DFT results

DFT-r2SCAN predicts that Sn migration by the vacancy mechanism in MnP-type NiSi (space group Pnma) (path: the lowest for long-range travel along one line, on Ni's site, paired with a vacancy of Ni) (remark: a rival form or path lies close; not checked against measurements) has a migration volume (positive if pressure raises the barrier) of 4.6 Å³, a slope of the migration barrier with tensile biaxial strain in the (001) plane of -151 meV/% and a slope of the migration barrier with tensile strain under uniaxial stress along [100] of -101 meV/%.